Calculated properties

Task: estimate the TASK result for a Sb atom on the Ge dangling-bond site, back-bonded to two Ge and one O, near the GeO2/Ge(001) interface (d_int = 0.8 Å (in Ge, from interface #1)) (remark: one site in one model; one charge is only metastable; the same calculation in HSE06 missed its lab check).
Answer: transition level above valence band of Ge (+1/0) -1.48 eV